With N12, we obtain for TaCr2MnO8 [Cm] a magnetic moment of 0.67 μ_B/atom.